HSE run on La2Zn4SnGe3 (P-4m2), neutral Zn vacancy (site 3 of 3), 30-atom cell, from the pure elements (remark: doubtful: it includes the strain energy of another functional's geometry) finished: ΔEf = -0.68 eV
SCAN+rVV10 run on MnSe (P63mc), (10-10) surface, 3.6 Å film (remark: not the ground state; doubtful: it includes the strain energy of another functional's geometry) finished: surface energy per unit area = 0.45 J/m^2
HSE run on Al4Co2NbRu3 (P4mm), V_Ru[0] (next to 8 Al, 2 Co and 4 Ru), 40-atom simulation cell, with respect to the elemental phases (remark: doubtful: it includes the strain energy of another functional's geometry) finished: ΔEf = 2.09 eV
PET-OMat-S+D3(BJ) (machine-learned potential) run on InLiPdZr (F-43m), Hg_In, substitution level 1/8 finished: substitution energy = 0.62 eV
HISS run on AuSn5Sb4 (I4/mmm), (100) surface, 6.4 Å film (remark: doubtful) finished: electronic density of states near the Fermi level (within about 0.2 eV) = 0.328 states/eV per atom
rVV10 run on InSbSe3 (P3m1), sheet, 1 layer finished: cleaving energy = 0.39 J/m^2
LDA run on GeSi10Sn (P3m1), As_Si (site 9 of 10), substitution level 1/40 finished: calculated E_LUMO − E_HOMO = 0.000 eV
mBEEF run on EuSi2Zn2 (Fmmm) finished: electronic density of states near the Fermi level (within about 0.4 eV) = 0.343 states/eV per atom, degree of spin polarisation around EF = 52.68 %, maximum spin magnetic moment on a single atom = 6.695 μ_B
HSE run on CaPt2ZnSi (P4/nmm), neutral Pt vacancy (5-fold site), 30-atom cell, from the pure elements (remark: doubtful: it includes the strain energy of another functional's geometry) finished: ΔEf = 2.48 eV
SG4 run on C5MoTi2Zr2 (R3m), V_C[0] (site 3 of 5), 40-atom simulation cell finished: electronic density of states near the Fermi level (within about 0.4 eV) = 0.293 states/eV per atom
r²SCAN+rVV10 run on Ba2HfS2Se2 (I4/mmm), (001) face, 16.2 Å slab finished: surface energy per unit area = 0.42 J/m^2
GGA-PBEsol run on Al2As2Ga3InSb4 (P1) finished: volume per atom = 27.6 Å³ per atom
PET-OMat-S (machine-learned potential) run on B2CoFe (P21/c) finished: polycrystalline shear modulus in the Voigt-Reuss-Hill approximation = 146.5 GPa, E_VRH = 374.9 GPa, Γ-point frequency of the computational cell's topmost phonon branch = 710.5 cm⁻¹, Poisson's ratio (Voigt–Reuss–Hill average) = 0.279, vL (polycrystal) = 8.136 km s⁻¹, aggregate shear-wave velocity VS = 4.502 km s⁻¹
GGA-PBEsol run on LaMgPd (P-62m), (10-10) face, 19.8 Å slab finished: E_vac − EF = 2.82 eV
HSE run on La2PtN2 (I4/mmm), (001) surface, 12.6 Å film finished: calculated VBM–CBM gap = 0.21 eV
r²SCAN run on LiIrBi2O6 (R3), Si substituting for Bi (site 2 of 2), 1 in 6 finished: electronic density of states near the Fermi level (within about 0.4 eV) = 0.420 states/eV per atom
r²SCAN run on Ga2YZn2 (P4/nmm), Ga_Zn[0] (4-fold site), 30-atom simulation cell, with respect to the elemental phases finished: ΔEf = 0.02 eV
PET-OMat-S (machine-learned potential) run on Ni5Pd4 (I4/mmm), V_Pd[0], Ni-rich case, periodic cell with 27 atoms finished: ΔEf = 1.63 eV
MACE-MPA-0 (machine-learned potential) run on BaCuSn3 (I4mm) finished: incompressibility = 47 GPa
r²SCAN+rVV10 run on 2H-Te2W, Ru_W, doped with 12.5% ruthenium finished: unit-cell parameter a = 3.550 Å, unit-cell parameter c = 14.13 Å, average nearest-neighbor distance at the 6-coordinate dopant site = 2.676 Å, relative change in mean atomic volume = 0.253 %
GGA-PBEsol run on Ag2Si4Y3 (C2/m), (010) face, 6.3 Å slab finished: surface energy per unit area = 1.43 J/m^2
r²SCAN run on Hf2N3Zr2 (C2/m), (001) face, 10.8 Å slab finished: mean nearest-neighbor separation = 2.184 Å, separation of the film's two opposite outermost atomic planes = 9.109 Å, minimum atomic pair distance r_min = 2.067 Å
r²SCAN run on AuPdSb2Sn6, thin (100)-oriented layer, roughly 12 angstroms thick, using the ordered phase's crystallographic axes, outermost tin atoms replaced by lead finished: electronic density of states near the Fermi level (within about 0.2 eV) = 0.379 states/eV per atom
HSE run on rock-salt AsIn (Fm-3m), (110) face, 4.0 Å slab finished: E_vac − EF = 4.61 eV; vs observed: AsIn (F-43m): work function = 4.9 eV (single crystal, (110) face, n-type)
r²SCAN run on Nb3Si2 (P4/mbm), Ti substituting for Nb (6-fold site), 1 in 18 finished: unit-cell parameter a = 6.727 Å, unit-cell parameter c = 3.500 Å, average nearest-neighbor distance at the 6-coordinate dopant site = 2.628 Å, relative change in mean atomic volume = -0.278 %
LDA run on CaGeMg (P4/nmm), V_Mg[0], 48-atom simulation cell, with respect to the elemental phases (remark: doubtful: it includes the strain energy of another functional's geometry) finished: ΔEf = 1.52 eV
GGA-PBEsol run on AgHS (C2/m), V_H[0], 24-atom simulation cell finished: calculated width of the largest electronic gap close to EF = 0.487 eV, calculated E_LUMO − E_HOMO = 0.000 eV
r²SCAN run on O4Sn3 (Pbam), (100) face, 14.6 Å slab finished: E_vac − E_CBM = 4.23 eV
BLYP run on PtRh6Ru17 (C2) finished: electronic density of states near the Fermi level (within about 0.4 eV) = 0.989 states/eV per atom
HSE run on RuTiV2 (F-43m), (110) face, 6.4 Å slab finished: calculated VBM–CBM gap = 0.00 eV
HSE12s run on PtS7SeSn3 (Cm) finished: calculated width of the largest electronic gap close to EF = 1.744 eV, calculated E_LUMO − E_HOMO = 1.744 eV
HSEsol run on Ca4MgIn3 (R-3m), Si substituting for In (14-fold site), 1 in 12 finished: electronic density of states near the Fermi level (within about 0.4 eV) = 0.358 states/eV per atom